{"formula": "(100)-oriented rock-salt zirconium nitride surface", "sg": "No. 225", "xc": "r²SCAN", "CH3 adsorption energy (r2SCAN) [eV]": 0.17}
{"formula": "(100)-oriented Sr2Ru3O8 surface", "sg": "No. 12", "case": "slab: large", "xc": "r²SCAN", "CH3 adsorption energy (r2SCAN) [eV]": 0.91}